Relaxed structures from a DFT study of a free-standing 0.83 nm thick (110) film of OsSi (Pm-3m); 4 atomic layers

They can include metastable forms, forms that only their symmetry keeps from distorting, and reference structures, such as a clean host or a free molecule. Many lattices were held, and may come from another functional.

A film (4 Os and 4 Si atoms), relaxed in PBEsol:
8
Lattice="2.9396 0 0 0 4.1573 0 0 0 21.2" pbc="T T F"
Si 1.437 2.091 7.396
Os 2.894 0.012 7.555
Si 1.467 0.012 9.506
Os 0.11 2.091 9.576
Os 2.852 0.011 11.562
Si 1.495 2.09 11.633
Os 0.069 2.09 13.583
Si 1.524 0.012 13.742

A film (4 Os and 4 Si atoms), relaxed in PBEsol:
8
Lattice="2.9396 0 0 0 4.1573 0 0 0 21.2" pbc="T T F"
Si 1.47 2.079 7.43
Os 0 0 7.579
Si 1.47 0 9.535
Os 0 2.079 9.606
Os 0 0 11.594
Si 1.47 2.079 11.665
Os 0 2.079 13.621
Si 1.47 0 13.77

A film (4 Os and 4 Si atoms), relaxed in r2SCAN:
8
Lattice="2.9396 0 0 0 4.1573 0 0 0 21.2" pbc="T T F"
Si 1.438 2.091 7.406
Os 2.89 0.012 7.549
Si 1.468 0.012 9.501
Os 0.114 2.091 9.576
Os 2.849 0.012 11.562
Si 1.495 2.09 11.638
Os 0.072 2.09 13.589
Si 1.524 0.011 13.733
